A metal with a share of the trapped electrons at an O vacancy holding one H (charge -1; with two electrons trapped on metals) in InGaZnO₄ in the amorphous phase was studied in LAK ΔSCF on r²SCAN geometries (remark: not checked against measurements; a learned potential made the glass; without the cell's charged background, about 0.2 eV higher per unit of positive charge; some sites may ionize in a larger cell; some sites include a lasting rearrangement of the glass; most sites are probably less stable than at charge +1), where its mean Zn 2p core-level binding-energy shift over 27 Zn sites (relative to the Zn mean in the defect-free film) equals -0.12 eV, its minimum Zn 2p core-level binding-energy shift over 27 Zn sites (relative to the Zn mean in the defect-free film) equals -0.65 eV, its Zn 2p BE shift vs. the defect-free film's Zn mean (highest of 27 sites occupied by Zn) equals 0.50 eV, its mean Zn 2p binding-energy shift of the 5 sites coordinated by 2 O and 1 H, referenced to the mean for Zn in the defect-free film equals 0.17 eV, its site-averaged Zn 2p CLS in 3-fold oxygen coordination (15 sites, site BE minus mean Zn BE in the defect-free film) equals -0.21 eV and its site-averaged Zn 2p CLS in 4-fold oxygen coordination (5 sites, site BE minus mean Zn BE in the defect-free film) equals -0.33 eV.